Simulation summary

With PBEsol, we obtain for rock salt AlN with Y on 25% of the cation sites (stress-free, one quasi-random Al36Y12N48 cell) (remark: the same calculation in r2SCAN+rVV10 missed its lab check) an energy relative to the wurtzite phase of 166.2 meV per formula unit.